| Formula | Symmetry | Functional | Computed E_gap [eV] |
|---|---|---|---|
| Ca6TiO8 | Fm-3m | r2SCAN meta-GGA | 4.0 |
| Ba4CaCu2F28Fe4 | C2, #5 | HSE06 hybrid DFT | 2.0 |
| Ba3Al5 intermetallic | P63/mmc, #194 | r2SCAN meta-GGA | 0.0 |
| Y2CuAl8 intermetallic | P4/mmm, #123 | r2SCAN meta-GGA | 0.0 |
| cobalt selenide (Co3Se8) | R-3, #148 | r2SCAN meta-GGA | 0.0 |
| Ca3Cu3(PO4)4 | P21/c | HSE06 hybrid DFT | 3.9 |
| Sr9Sn3N2 | P-3m1 | HSE06 hybrid DFT | 0.0 |
| europium tin bromide (EuSn2Br6) | R-3m, #166 | HSE06 hybrid DFT | 1.6 |